Computed values

With r2SCAN, we obtain for BaSr2CaIn4 (R-3m) a formation energy per atom of -0.52 eV/atom.